* SrBaHf2O6 (P4/mmm): HSE06@PBE calculated E_g 5.45 eV